First-principles data

With RPBE at r2SCAN's lattice, we obtain for a hydrogen–lanthanum defect pair (Hᵢ–La_Hf) in m-HfO₂ (charge state -2, C1 symmetry) an average H–Hf bond length (2 bonds of the defect H, 96-site supercell, single k-point) of 2.073 Å.

With optB88-vdW on rev-vdW-DF2 geometries, we obtain for an ordered monolayer of the amine C12H27N (R-NH2 → RNH2*, R = dodecyl) on pristine Nb(110) (surface density 4.34 molecules per nm², 1 in each cell) (remark: not checked against measurements) a reaction energy per molecule relative to the uncoated surface and gas-phase molecules (negative = favorable) of -2.24 eV.

Calculations on rhodium at the gallium position in InGaZnO₄ (P2/m) (Ga and Zn ordered in rows, charge 0, spin 1, about Cs symmetry, nucleus: O with 1 Ga at 1.87 Å, 2 Zn at 1.97 to 2.25 Å and 1 Rh at 2.05 Å, 2.05 Å from the atom with the most spin, mean of 2 alike) with PBEsol on HSE06 geometries yield a ¹⁷O A_iso of -24.3 MHz, an A_dip(¹⁷O) (A∥ = A_iso + 2A_dip) of -6.51 MHz, an oxygen-17 quadrupole coupling constant (QCC) of 5.27 MHz and an atomic spin population (Voronoi partitioning) of 0.161 electrons.

With HSE06, we obtain for vanadium at the yttrium position in cubic Y₂O₃ (Ia-3) (lowest formation energy configuration for each q) (remark: not checked against measurements) a defect relaxation volume for q = 0 of -12.2 Å^3.

Calculations on an O atom (bonded to 3 Zn; to 4 Zn without the defect; 2.90 Å from the defect) at an O vacancy with one H 3.4 Å away (charge -1; as H on metal; the missing O was bonded to 4 Zn; the metals nearest to the vacant site are In at 1.8 Å, Zn at 1.9 Å, Zn at 1.9 Å, Zn at 2.7 Å and Zn at 3.1 Å) in indium zinc oxide (amorphous, 1 In per 3 Zn) with LAK on r2SCAN geometries (remark: such values missed their lab check; a learned potential made the glass; it may ionize in a larger cell; metals trap two of the electrons, and in HSE06 such forms are almost never as stable as charge +1) yield a ¹⁷O quadrupole coupling C_Q (eQV_zz/h) of 4.02 MHz.

Calculations on a C atom (in a molecule with no bond to the surface; bonded to 2 O and C) of intact adsorbed tBuCOOH on hydroxylated (0001) surface of α-Al₂O₃ with a bridging OH density of 15.3 nm⁻² (coverage = 0.73/nm2) with HSE06 ΔSCF on r2SCAN+rVV10 geometries (remark: not checked against measurements; less sure, as electrons probably drifted into a level that the hole pulls down) yield a core-level C 1s binding-energy shift (relative to C bonded to 2 O and C in gaseous tBuCOOH) of -1.46 eV.

Calculations on an O atom (bonded to 2 In, 1 Ga and 1 Zn; 3.16 Å from the defect) at an O vacancy with one H 2.5 Å away (charge -1; as H on metal; the missing O was bonded to 3 In; the metals nearest to the vacant site are In at 1.9 Å, In at 2.2 Å, In at 2.4 Å, In at 2.5 Å and Ga at 3.6 Å) in amorphous In-Ga-Zn oxide (In:Ga:Zn = 5:1:6) with HSE06 on r2SCAN geometries (remark: such values missed their lab check; a learned potential made the glass; it may ionize in a larger cell; metals trap two of the electrons, and in HSE06 such forms are almost never as stable as charge +1; includes a lasting rearrangement of the glass) yield a ¹⁷O quadrupole coupling C_Q (eQV_zz/h) of -2.91 MHz.

With PBEsol on rescaled r2SCAN geometries, we obtain for an isolated [110] nanowire with a diameter of 0.44 nm, made of Ru₂Al₃ (I4/mmm) (5 atoms/cell, cell formula Al₃Ru₂, 300 K, I ∥ wire axis) (remark: not checked against measurements; functionals differ widely on its moments; its moments gain little, and may vanish with more k-points) a G_ball of 1.97 G₀, a ballistic Landauer conductance per cross-sectional area G/A of 0.986 ×10¹⁵ S/m², a ratio of ballistic conductance per cross-sectional area to that of the bulk of 1.90 and a conductivity normalised by its bulk value at the same constant τ of 1.02.